Calculated properties

Crystal, Case, Method, Remark, Thermodynamic charge transition level ε(0/-1) referenced to the In0.5Ga0.5P valence band maximum [eV], "E_c − E(0/-1), In0.5Ga0.5P [eV]"
interstitial hydrogen close to the interface between pseudomorphic In0.5Ga0.5P and GaAs(001), "interface 1, 7.1 Å into the GaAs, charge-dependent bonding: 1 As + 1 Ga (q = +1), 1 Ga (q = -1)", HSE06, one site in one model; a metastable level; this method missed its lab check, 0.73, 1.03